Calculated properties

InGaZnO$_4$ (amorphous), O atom (bonded to 2 Ga and 1 Zn; 3.32 Å from the defect) at interstitial H (charge +1; as a hydroxyl; nearest metals Zn at 2.3 Å, In at 2.5 Å, Zn at 2.6 Å, Ga at 2.6 Å and Zn at 2.8 Å)
functional: r2SCAN
remark: not checked against measurements; a learned potential made the glass; without the cell's charged background, about 0.2 eV higher per unit of positive charge; with the core hole its sign may differ
O 1s binding energy shift without final-state effects, relative to the O average in the defect-free film: -0.06 eV
initial-state contribution to the O 1s binding energy shift, referenced to the same atom with no defect present: -0.04 eV